Simulation summary

Within HSE06//r2SCAN+rVV10, the removal of one surface atom as CF4(g) on 4H-SiC(000-1), with one H on each top C atom, after replacing 9.2 H per nm² by F (0.98 nm² cell) (remark: not checked against measurements; a rebuilt layer, which a real surface needn't reach; an upper bound; on the hexagonally stacked one of this polytype's two terraces; this coverage is unstable against its neighbours, or a lower structure was missed) is found to have an energy cost of removal at the easiest site found, with any ligands abstracted from the surface of 13.55 eV. The removal of one surface atom as Au(g) on initially clean Au(111) after adsorption of 13.7 O atoms per nm² (0.87 nm² cell) was studied in RPBE//r2SCAN+rVV10 (remark: not checked against measurements; a rebuilt layer, which a real surface needn't reach; an upper bound), where its energy cost of removal at the easiest site found, with any ligands abstracted from the surface equals 2.74 eV. The removal of one surface atom as GeCl2(g) on Ge(110)-H surface (one H on each top Ge atom) at an adsorbed HCl coverage of 1.5 per nm² (1.36 nm² cell) was studied in RPBE//r2SCAN+rVV10 (remark: not checked against measurements; a rebuilt layer, which a real surface needn't reach; an upper bound), where its energy cost of removal at the easiest site found, with any ligands abstracted from the surface equals 1.80 eV. The removal of one surface atom as C(g) on diamond(111), with one H on each top C atom, after adsorbing 2.3 O per nm² (0.88 nm² cell) was studied in rev-vdW-DF2//r2SCAN+rVV10 (remark: not checked against measurements; an upper bound), where its energy cost of removal at the easiest site found, with any ligands abstracted from the surface equals 12.04 eV. Within RPBE//r2SCAN+rVV10, the removal of one surface atom as SiF(g) on (2×1) Si(100) with Br on every dimer atom, one each, after 1.7 nm⁻² of the Br is displaced by F (1.18 nm² cell) (remark: not checked against measurements; an upper bound) is found to have an energy cost of removal at the easiest site found, with any ligands abstracted from the surface of 5.10 eV.